Calculated properties

Zr₉C (P6₃/mmc); DFT-r2SCAN; formation energy: -0.20 eV/atom